DFT results

indium phosphide (InP), O-on-P substitution (OP), charge 0, spin 1/2, about Td symmetry, nucleus: O with 4 In at 2.30 to 2.32 Å, part of the defect and with the most spin
functional: PBEsol on HSE06 geometries
a$_{iso}$(¹⁷O): -285 MHz
¹⁷O axial hyperfine parameter b with A∥ = a + 2b: 0.00 MHz
C$_Q$(¹⁷O): 0.00 MHz
spin density integrated over the atom's Voronoi cell: 0.092 electrons

F-terminated Si(100)-(2×1), one F per dimer atom, etch step (*Si)2GeF2 → the surface without it + GeF2(g) (GeF2 leaving; once the site has reacted with 1 F2; Ge in place of the reacting Si atom), 1.18 nm² cell
functional: r2SCAN+rVV10
remark: not checked against measurements
reaction energy excluding product desorption: 1.86 eV

rutile-phase TiO$_2$ doped substitutionally with 1 Al in place of Ti and interstitially with 1 H per 8 formula units, lowest arrangement found, (110) film clamped to the lattice of SnO2, space group P1, the ideal rutile cell's axes a ≤ b
functional: PBEsol on r2SCAN+rVV10 geometries
remark: this method missed its lab check
optical dielectric constant along the a axis: 6.15
high-frequency dielectric constant along b: 5.99
clamped-ion dielectric constant in the c direction: 6.37

In-Ga-Zn oxide (amorphous, 1:1:2 metal atomic ratio), Ga atom (bonded to 4 O at 1.78 to 1.93 Å), defect-free, quenched sample 5
functional: LAK on r2SCAN geometries
remark: such values missed their lab check; a learned potential made the glass
C_Q(⁷¹Ga): -24.1 MHz

gas-phase GeCl$_4$···Al(C$_2$H$_5$)$_3$ adduct formed prior to ligand exchange to GeCl$_3$CH$_2$CH$_3$ and Al(C$_2$H$_5$)$_2$Cl, singlet
functional: PBE0-D3(BJ)//ωB97X-D3(BJ)
remark: not checked against measurements
enthalpy relative to the separated reactants at 298 K: -23.3 kJ mol⁻¹

a regular O atom near the interface of amorphous HfO2 on amorphous In3GaZn2O8, 6.6 Å into the amorphous In3GaZn2O8 from interface 2, total charge +1, reaction: O-H → H on another O, sought towards the channel's middle
functional: hybrid DFT (HSE06)
remark: one path at one site in one model; may include a change elsewhere in the stack; not checked against measurements
activation energy of the forward reaction: 1.47 eV
back-reaction barrier, E$_b$,rev: 1.51 eV
energy change of the reaction (products minus reactants): -0.04 eV

titanium nitride (TiN) [Fm$\bar{3}$m], Si-on-N substitution (SiN), rich limits set by the pure elements or spontaneous vacancies, ignoring other compounds
functional: RPBE on r2SCAN geometries
remark: not checked against measurements
solution energy of Si under Ti-rich conditions, relative to bulk Si: 3.86 eV
solution energy of Si under N-rich conditions, relative to bulk Si: 5.63 eV

the reaction RhCp(CO)* → Rh(CO)* + (Cp)* on Al/Rh-terminated RhAl(110)
functional: rev-vdW-DF2
remark: this method puts whole depositions too far uphill
energy of reaction with all species adsorbed separately: 0.64 eV